First-principles data

Within PBE, PbWO5 (Pc) (on the lattice of SnWO5) is found to have a mean distance to the nearest neighbour of 1.918 Å and a mean distance from the Pb site to its 5 nearest neighbours of 2.138 Å. Cs2GeCl3I3 (R3m) (on the lattice of Cs2SnCl3I3) was studied in PBEsol, where its mean distance to the nearest neighbour equals 2.788 Å and its mean distance from the Ge site to its 3 nearest neighbours equals 2.310 Å. Within r²SCAN, RuIr (R-3m) (+1.2% shear strain between [0001] and [1-100]) is found to have a mean distance to the nearest neighbour of 2.694 Å, a shortest distance from Ir to its first shell of neighbours of 2.694 Å and a longest distance from Ir to its first shell of neighbours of 2.717 Å. Co3InSnS2 (R-3m) (+1.5% shear strain between [11-20] and [0001]) was studied in PBE, where its mean distance to the nearest neighbour equals 2.313 Å, its shortest distance from S to its first shell of neighbours equals 2.161 Å and its longest distance from S to its first shell of neighbours equals 2.170 Å.